Simulation summary

Formula; Space group; System; Functional; Calculated largest eigenvalue gap in the neighborhood of the Fermi level [eV]; Calculated E_LUMO − E_HOMO [eV]
normal spinel MgAl2O4; -; Ge_Al center, site fraction 1/16; LDA; 3.581; 0.000
In4AlP4As; I-4m2; Zn substituting for In (next to 4 P), 5% Zn; r2SCAN; 1.221; 0.000